Calculated properties

When a surface Ru atom (bonded to 6 Al and 4 Ru, and to Al of the adsorbate; level with the adsorbate-free surface's top heavy atom) beside reacted AlCl3 (split into AlCl2 (on Ru) and Cl (on Al and Ru)) on clean RuAl(110) surface (coverage 1.00 per nm²) is calculated with RPBE ΔSCF on r2SCAN+rVV10 geometries (remark: its lab check passed, but had no case like this; other products may be lower), the ΔBE(Ru 3d5/2) vs. the substrate peak is 0.05 eV.